DFT results

A C atom (bonded to O and 3 C) of intact adsorbed tBuOH on am-HfO<sub>2</sub> with a surface OH concentration of 6.7 per nm² (areal coverage of 0.84 per square nanometer) was studied in r2SCAN ΔSCF on r2SCAN+rVV10 geometries (remark: its lab check passed, but had no case like this; one small patch, and a learned potential made the glass), where its E<sub>B</sub>(C 1s) (adsorbate-free surface E<sub>vac</sub> = 0, calibrated to one experimental line) equals 291.88 eV.